GGA-PBEsol gives MoN2Nb (space group I4_1/amd, No. 141) a theoretical band gap of 0.00 eV.
GGA-PBE predicts that O5SbTa (space group I4mm, No. 107) has a theoretical band gap of 1.78 eV.